Calculations on the gas-phase ligand exchange Mo(CH2CHCH2)Cp(CO)2 + TiCl4 → MoCpCl(CO)2 + Ti(CH2CHCH2)Cl3 with ωB97M-V//ωB97X-D3(BJ) (remark: not checked against measurements) yield a H(TS) − ΣH(isolated starting reactants) at 298 K for step 1 of 2 on the singlet path of 124.5 kJ/mol.
With PW6B95-D3(BJ)//ωB97X-D3(BJ), we obtain for the ligand exchange Rh(hfac)(CO)<sub>2</sub> + AlH(CH<sub>3</sub>)<sub>2</sub> → RhH(CO)<sub>2</sub> + Al(hfac)(CH<sub>3</sub>)<sub>2</sub> in the gas phase (hfac: hexafluoroacetylacetonate) (remark: not checked against measurements) a H(TS) − ΣH(isolated starting reactants) at 298 K for step 2 of 2 on the singlet path of -123.5 kJ/mol.
Calculations on the gas-phase ligand metathesis Hf(N(CH<sub>3</sub>)<sub>2</sub>)4 + SiH<sub>2</sub>Cl<sub>2</sub> ⟶ Hf(N(CH<sub>3</sub>)<sub>2</sub>)3Cl + SiH<sub>2</sub>ClN(CH<sub>3</sub>)<sub>2</sub> with r2SCAN-D4//ωB97X-D3(BJ) (remark: not checked against measurements; a far lower saddle may exist) yield a H(TS) − ΣH(isolated starting reactants) at 298 K for step 2 of 2 on the singlet path of -45.2 kJ/mol.
With ωB97M-V//ωB97X-D3(BJ), we obtain for the exchange reaction Si(CH<sub>3</sub>)<sub>3</sub>(N(CH<sub>3</sub>)<sub>2</sub>) (g) + SiCl(CH<sub>3</sub>)<sub>3</sub> (g) → SiCl(CH<sub>3</sub>)<sub>2</sub>(N(CH<sub>3</sub>)<sub>2</sub>) (g) + Si(CH<sub>3</sub>)<sub>4</sub> (g) (remark: not checked against measurements) a H(TS) − ΣH(isolated starting reactants) at 298 K for step 1 of 2 on the singlet path of 213.9 kJ/mol.
With PW6B95-D3(BJ)//ωB97X-D3(BJ), we obtain for the gas-phase oxygen transfer Cu(acac) + N2O → CuO(acac) + N2 (acac: acetylacetonate) (remark: the same calculation in ωB97M-V missed its lab check on activation energies; a far lower saddle may exist) an enthalpy of the activated complex at 298 K relative to the separated-reactant asymptote (triplet route, elementary step 2 of 2) of 82.8 kJ/mol.
With PBE0-D3(BJ)//ωB97X-D3(BJ), we obtain for the gas-phase ligand exchange Pt(acac)2 + BCl<sub>3</sub> → Pt(acac)Cl + BCl<sub>2</sub>OC(CH<sub>3</sub>)(CHC(CH<sub>3</sub>)(O)) (acac: acetylacetonate) (remark: not checked against measurements) a H(TS) − ΣH(isolated starting reactants) at 298 K for step 2 of 2 on the singlet path of -2.4 kJ/mol.
With ωB97M-V//ωB97X-D3(BJ), we obtain for the gas-phase ligand exchange NbCp(CO)4 + AlH3 → NbH(CO)4 + AlH2Cp (remark: not checked against measurements) a H(TS) − ΣH(isolated starting reactants) at 298 K for step 1 of 2 on the singlet path of 61.1 kJ/mol.
With PBE0-D3(BJ)//ωB97X-D3(BJ), we obtain for the gas-phase ligand exchange Ru(CH3)Cp(CO)2 + Zn(C2H5)2 → Ru(C2H5)Cp(CO)2 + Zn(C2H5)(CH3) (remark: not checked against measurements; DFT didn't confirm the whole path; a lower saddle may exist; part of the path wasn't followed, so the barrier may be higher) a 298 K enthalpy of the transition structure on the singlet PES relative to infinitely separated reactants of 142.5 kJ/mol.
Calculations on the gas-phase protolysis IrClF5 + HCl → IrCl2F4 + HF with CCSD(T)//ωB97X-D3(BJ) (remark: the same calculation in ωB97M-V missed its lab check on activation energies; one step's saddle wasn't found in DFT; strong spin-orbit coupling is left out; its basis overbinds saddles with such heavy atoms, so the barrier is probably too low) yield an enthalpy of TS 2 of 2 at 298 K relative to the separated reactants, quartet surface of 63.4 kJ/mol.
With PW6B95-D3(BJ)//ωB97X-D3(BJ), we obtain for the homogeneous gas reaction in which ReF<sub>6</sub> and BCl<sub>3</sub> swap ligands to yield ReClF<sub>5</sub> and BCl<sub>2</sub>F (remark: not checked against measurements; strong spin-orbit coupling is left out) a relative enthalpy of the transition state at 298 K, doublet path, step 2/2, versus separated reactants of 47.7 kJ/mol.
Calculations on the gas-phase ligand exchange Co(acac)2 + SiCl4 → Co(acac)Cl + SiCl3OC(CH3)(CHC(CH3)(O)) (acac: acetylacetonate) with PW6B95-D3(BJ)//ωB97X-D3(BJ) (remark: not checked against measurements) yield an enthalpy of TS 2 of 2 at 298 K relative to the separated reactants, quartet surface of -1.5 kJ/mol.
Calculations on the gas-phase ligand exchange Ir(EtCp)(cod) + AlH3 → IrH(cod) + AlH2(EtCp) (cod: 1,5-cyclooctadiene) with PBE0-D3(BJ)//ωB97X-D3(BJ) (remark: not checked against measurements; one step's saddle wasn't found in DFT) yield a H(TS) − ΣH(isolated starting reactants) at 298 K for step 1 of 2 on the singlet path of 22.6 kJ/mol.
With PW6B95-D3(BJ)//ωB97X-D3(BJ), we obtain for the gas-phase protolysis RhF6 + HCOOH → Rh(HCOO)F5 + HF (remark: the same calculation in ωB97M-V missed its lab check on activation energies) an enthalpy of TS 3 of 3 at 298 K relative to the separated reactants, quartet surface of 2.1 kJ/mol.
With PBE0-D3(BJ)//ωB97X-D3(BJ), we obtain for the gas-phase reaction Mo(CH<sub>2</sub>CHCH<sub>2</sub>)<sub>4</sub> + HCl → Mo(CH<sub>2</sub>CHCH<sub>2</sub>)<sub>3</sub>Cl + CH<sub>3</sub>CHCH<sub>2</sub> (remark: the same calculation in ωB97M-V missed its lab check on activation energies) a H(TS) − ΣH(isolated starting reactants) at 298 K for step 1 of 2 on the singlet path of 72.1 kJ/mol.
Calculations on the homogeneous gas reaction in which Ni(CH<sub>3</sub>)Cl and Al(CH<sub>3</sub>)<sub>3</sub> swap ligands to yield Ni(CH<sub>3</sub>)<sub>2</sub> and Al(CH<sub>3</sub>)<sub>2</sub>Cl with PW6B95-D3(BJ)//ωB97X-D3(BJ) (remark: not checked against measurements) yield an enthalpy of the activated complex at 298 K relative to the separated-reactant asymptote (triplet route, elementary step 2 of 2) of -35.7 kJ/mol.
Calculations on the gas-phase reaction PtHF<sub>5</sub> + H<sub>2</sub> → PtH<sub>2</sub>F<sub>4</sub> + HF with CCSD(T)//ωB97X-D3(BJ) (remark: the same calculation in ωB97M-V missed its lab check on activation energies; DFT didn't confirm the whole path; a large T1 diagnostic; a species has a lower, rearranged form; strong spin-orbit coupling is left out; its basis overbinds saddles with such heavy atoms, so the barrier is probably too low) yield an enthalpy of the activated complex at 298 K relative to the separated-reactant asymptote (triplet route, elementary step 2 of 2) of -156.9 kJ/mol.
Calculations on the gas-phase reaction Ti(N(CH3)2)4 + Si(NH2)4 → Ti(N(CH3)2)3(NH2) + Si(NH2)3(N(CH3)2) (second reactant: a molecular model of an amino group; surface modeled: silicon nitride) with PW6B95-D3(BJ)//ωB97X-D3(BJ) (remark: not checked against measurements; DFT didn't confirm the whole path; a lower saddle may exist) yield a H(TS) − ΣH(isolated starting reactants) at 298 K for step 2 of 2 on the singlet path of 34.3 kJ/mol.
With r2SCAN-D4//ωB97X-D3(BJ), we obtain for the gas-phase reaction PtF<sub>6</sub> + CH<sub>3</sub>SH → Pt(CH<sub>3</sub>S)F<sub>5</sub> + HF (remark: the same calculation in ωB97M-V missed its lab check on activation energies; one step's saddle wasn't found in DFT; strong spin-orbit coupling is left out) an enthalpy of the activated complex at 298 K relative to the separated-reactant asymptote (triplet route, elementary step 2 of 2) of -124.4 kJ/mol.
With PW6B95-D3(BJ)//ωB97X-D3(BJ), we obtain for the gas-phase ligand exchange Rh(CH2CHCH2)(CO)2 + GeH4 → RhH(CO)2 + GeH3CH2CHCH2 (remark: not checked against measurements) a H(TS) − ΣH(isolated starting reactants) at 298 K for step 2 of 2 on the singlet path of 67.4 kJ/mol.
Calculations on the formation of RuH(CH<sub>2</sub>CHCH<sub>2</sub>)<sub>2</sub>(CH<sub>3</sub>) from Ru(CH<sub>2</sub>CHCH<sub>2</sub>)<sub>2</sub> and CH<sub>4</sub> by gas-phase oxidative addition with CCSD(T)//ωB97X-D3(BJ) (remark: the same calculation in ωB97M-V missed its lab check on activation energies; its basis overbinds saddles with such heavy atoms, so the barrier is probably too low) yield a H(TS) − ΣH(isolated starting reactants) at 298 K for step 2 of 2 on the singlet path of 10.7 kJ/mol.
Calculations on the gas-phase oxidative addition MoHCp(CO)2 + H2 → MoH3Cp(CO)2 with PW6B95-D3(BJ)//ωB97X-D3(BJ) (remark: the same calculation in ωB97M-V missed its lab check on activation energies) yield a H(TS) − ΣH(isolated starting reactants) at 298 K for step 2 of 2 on the singlet path of -102.8 kJ/mol.
With PBE0-D3(BJ)//ωB97X-D3(BJ), we obtain for the gas-phase oxidative addition Rh(MeCp) + CH4 → RhH(MeCp)(CH3) (remark: the same calculation in ωB97M-V missed its lab check on activation energies) a H(TS) − ΣH(isolated starting reactants) at 298 K for step 2 of 2 on the singlet path of -1.8 kJ/mol.
Calculations on the gas-phase ligand-exchange reaction IrCl3 + SiH(CH3)3 → IrHCl2 + SiCl(CH3)3 with ωB97M-V//ωB97X-D3(BJ) (remark: not checked against measurements; strong spin-orbit coupling is left out) yield an enthalpy of the activated complex at 298 K relative to the separated-reactant asymptote (triplet route, elementary step 2 of 2) of -97.2 kJ/mol.
Calculations on the gas-phase reaction CoCp(CO)2 + SiF(OSiH3)3 → CoF(CO)2 + Si(OSiH3)3(cyclo[CHCHCHCHCH]) (second reactant: a molecular model of a fluoride; surface modeled: silica) with ωB97M-V//ωB97X-D3(BJ) (remark: not checked against measurements; another of the model's groups binds in the highest saddle, which may lie too low) yield a H(TS) − ΣH(isolated starting reactants) at 298 K for step 2 of 2 on the singlet path of 196.3 kJ/mol.
With CCSD(T)//ωB97X-D3(BJ), we obtain for the gas-phase oxygen transfer Ir(CH2CHCH2)(CO)2 + N2O → IrO(CH2CHCH2)(CO)2 + N2 (remark: the same calculation in ωB97M-V missed its lab check on activation energies; a far lower saddle may exist; its basis overbinds saddles with such heavy atoms, so the barrier is probably too low) a H(TS) − ΣH(isolated starting reactants) at 298 K for step 2 of 2 on the singlet path of 166.0 kJ/mol.
Calculations on the gas-phase oxidative addition Rh(Me-amd)(CO) + H2S → RhH(Me-amd)(SH)(CO) (Me-amd: N,N'-dimethylacetamidinate) with r2SCAN-D4//ωB97X-D3(BJ) (remark: the same calculation in ωB97M-V missed its lab check on activation energies) yield a H(TS) − ΣH(isolated starting reactants) at 298 K for step 2 of 2 on the singlet path of -135.4 kJ/mol.